First-principles data

tetragonal MoW6Ta (P4/mmm), niobium dopant on a tantalum site (Nb_Ta), 1 of 4 replaced / HISS / N(E) within ~0.4 eV of EF: 0.264 states/eV per atom
orthorhombic Ga4CoCa (Cmcm), germanium dopant on a gallium site (Ge_Ga) (4-fold site), 6.25% Ge substitution / HSE12s / N(E) within ~0.4 eV of EF: 0.348 states/eV per atom
orthorhombic Mo8TaTi3 (Immm) / AM05 / N(E) within ~0.4 eV of EF: 0.780 states/eV per atom
monoclinic Ni4Hf3Ge2Si2 (C2/m), indium dopant on a silicon site (In_Si), 1 of 6 replaced / BEEF-vdW / N(E) within ~0.4 eV of EF: 0.419 states/eV per atom
Ta2PtS2Se4, phosphorus dopant on a selenium site (P_Se) (3-fold site) in a sheet, 25% P substitution / AM05 / N(E) within ~0.4 eV of EF: 0.386 states/eV per atom
Ni3CuAl4 (Pmmm) / BLYP / N(E) within ~0.4 eV of EF: 0.327 states/eV per atom
trigonal MoTiSiC3 (P3m1), neutral missing molybdenum atom (v_Mo) (site 2 of 2), cell size N_atoms = 48 / r²SCAN / N(E) within ~0.4 eV of EF: 0.260 states/eV per atom
tetragonal Ga6RhSr (P4/mmm), neutral rhodium interstitial (Rh_i), cell size N_atoms = 32 / GGA-PBEsol / N(E) within ~0.4 eV of EF: 0.365 states/eV per atom
WMo5Al2 (P-4m2), neutral Mo-on-Al antisite, 32-atom cell / GGA-PBEsol / N(E) within ~0.4 eV of EF: 0.521 states/eV per atom
tetragonal Ti5Te4 (I4/m), hafnium dopant on a titanium site (Hf_Ti) (7-fold site), 1 of 15 replaced / r²SCAN / N(E) within ~0.4 eV of EF: 0.836 states/eV per atom
tetragonal YSi2 / r2SCAN+SOC / N(E) within ~0.4 eV of EF: 0.412 states/eV per atom
orthorhombic PbSnSi6C4Ge4 (Amm2) / HSE / N(E) within ~0.4 eV of EF: 0.216 states/eV per atom
monoclinic Al8NbHf3 (Cm) / OFR2 / N(E) within ~0.4 eV of EF: 0.414 states/eV per atom
trigonal Al2Pd3Hf (P-3m1) / GGA-PBEsol / N(E) within ~0.4 eV of EF: 0.465 states/eV per atom / Voigt–Reuss–Hill shear modulus: 36.33 GPa / aggregate Young's modulus Y (VRH): 101.7 GPa / elastic tensor component C11: 227.5 GPa / elastic tensor component C12: 138.3 GPa / elastic tensor component C13: 147.2 GPa
monoclinic WTa7C4 (Pm), molybdenum dopant on a tantalum site (Mo_Ta) (site 5 of 7), 1 of 14 replaced / LDA / N(E) within ~0.4 eV of EF: 0.349 states/eV per atom
tetragonal NiRh2ScB (P4/mmm) / HSE12 / N(E) within ~0.4 eV of EF: 0.045 states/eV per atom
Ca6Mg2O (Fm-3m), P substituting for O, 1 in 4 / GGA-PBEsol / N(E) within ~0.4 eV of EF: 0.849 states/eV per atom
tetragonal Ti4O5 (I4/m), carbon dopant on an oxygen site (C_O) (5-fold site), 5% C substitution / SG4 / N(E) within ~0.4 eV of EF: 0.416 states/eV per atom
cubic RhMn4Ta (F-43m), titanium dopant on a manganese site (Ti_Mn), 1 of 16 replaced / LDA (remark: doubtful: the average over energy may be far from the value at the Fermi level itself, and can even change the other way) / N(E) within ~0.4 eV of EF: 1.298 states/eV per atom
orthorhombic Cr2CaB6 (Immm) / GGA-PBEsol / N(E) within ~0.4 eV of EF: 0.426 states/eV per atom
trigonal NbS (P-3m1), cobalt dopant on a niobium site (Co_Nb), 1 of 18 replaced / GGA-PBEsol / N(E) within ~0.4 eV of EF: 0.580 states/eV per atom
triclinic Ni4Hf3As4 (P1), silicon dopant on an arsenic site (Si_As) (site 1 of 4), 1 of 12 replaced / r²SCAN / N(E) within ~0.4 eV of EF: 0.337 states/eV per atom
tetragonal Ga3In4Sr (P4/mmm), aluminum dopant on a gallium site (Al_Ga) (5-fold site), 1 of 12 replaced / GGA-PBEsol / N(E) within ~0.4 eV of EF: 0.343 states/eV per atom
CoFe (P4mm), Cu substituting for Co (site 3 of 4), 1 in 16 / GGA-PBEsol / N(E) within ~0.4 eV of EF: 0.832 states/eV per atom / spin polarization near EF: -54.46 % / cell spin magnetic moment: 68.31 μB / largest on-site spin moment: 2.740 μB